First-principles data

Crystal & System & Functional & Remark & Isotropic ⁹¹Zr HFCC [MHz] \\
\hline
m-zirconia & molybdenum incorporated on the zirconium sublattice, charge +1, spin 1/2, about C1 symmetry, nucleus: Zr with 7 O at 2.03 to 2.28 Å, 3.32 Å from the atom with the most spin & PBEsol on HSE06 geometries & hardly checked against measurements for such a metal; the isotropic part is numerically unsure by about 3 MHz; the isotropic part lacks core polarization & -6.22 \\